Calculated properties

[DFT (r2SCAN)] HfTi2NbSi8 (Pm), neutral titanium-site vacancy (site 1 of 2), supercell of 24 atoms: density of states within about 0.4 eV of the Fermi level = 0.231 states/eV per atom
[DFT (PBEsol)] Si2CGe (P-4m2), aluminum on the silicon site (next to 4 C), dopant: Al, 12.5%: density of states within about 0.4 eV of the Fermi level = 0.148 states/eV per atom
[r2SCAN+D3(BJ)-ATM] VW2NbS8 (Pmm2): density of states within about 0.4 eV of the Fermi level = 0.162 states/eV per atom, spin polarisation near the Fermi level = -33.96 %, largest spin moment on one atom = 1.101 μB
[DFT (PBEsol)] Ru2FeSn (Fm-3m), neutral Sn-on-Ru antisite, 32-atom cell: density of states within about 0.4 eV of the Fermi level = 0.693 states/eV per atom, spin polarisation near the Fermi level = -3.28 %, net spin moment of the cell = 33.41 μB, largest spin moment on one atom = 3.057 μB
[DFT (r2SCAN)] CoAuSe4 (P21/c): density of states within about 0.4 eV of the Fermi level = 0.484 states/eV per atom
[DFT (LDA)] Ru9Rh (P-6m2): density of states within about 0.4 eV of the Fermi level = 0.823 states/eV per atom
[DFT (PBE)] SnSi2Ge3 (P3m1), neutral Ge-on-Sn antisite, 24-atom cell: density of states within about 0.4 eV of the Fermi level = 0.066 states/eV per atom
[DFT (r2SCAN)] Pt, neutral nitrogen interstitial, supercell of 27 atoms: density of states within about 0.4 eV of the Fermi level = 1.196 states/eV per atom
[DFT (PBE)] W5Mo2C7 (Cm), neutral W vacancy (site 4 of 5), 42-atom cell: density of states within about 0.4 eV of the Fermi level = 0.232 states/eV per atom
[DFT (PBEsol)] β-tin-type InSb (I-4m2), with -1% equibiaxial strain applied parallel to (001): density of states within about 0.4 eV of the Fermi level = 0.406 states/eV per atom
[DFT (r2SCAN)] Zr4WC5 (R-3m), Ti substituting for Zr (site 1 of 2), 1 in 16: density of states within about 0.4 eV of the Fermi level = 0.211 states/eV per atom
[DFT (PBE)] MoP2 (Cmc21), silicon on the phosphorus site (4-fold site), 1 out of 24: density of states within about 0.4 eV of the Fermi level = 0.212 states/eV per atom
[optB86b-vdW] NbSn2S4Se2 (P3m1): density of states within about 0.4 eV of the Fermi level = 0.259 states/eV per atom
[DFT (LDA)] L12 ScPt3 (Pm-3m): density of states within about 0.4 eV of the Fermi level = 0.607 states/eV per atom
[DFT (r2SCAN)] ordered Zr0.2Ti0.8N (R-3m), boron on the nitrogen site (site 1 of 3), 1 out of 20: density of states within about 0.4 eV of the Fermi level = 0.378 states/eV per atom
[DFT (r2SCAN)] Zr6FeTe2 (P31m), selenium on the tellurium site, 1 out of 6: density of states within about 0.4 eV of the Fermi level = 0.778 states/eV per atom